Computed values

PBEsol+DMFT predicts that Hf3Ti3CoSeS (P-6) (-1.6% biaxial strain in the (0001) plane) has a calculated band gap of 0.00 eV. vdW-DF-cx gives ScIn₃AlN₅ (Imm2, #44) (+2% (001) biaxial strain) a calculated band gap of 0.58 eV. TASK gives Cu₃RuF₇ (Cm, #8) a calculated band gap of 0.00 eV. r²SCAN predicts that Rb₂TlAlCl₆ (P4/mmm, #123) has a calculated band gap of 0.00 eV.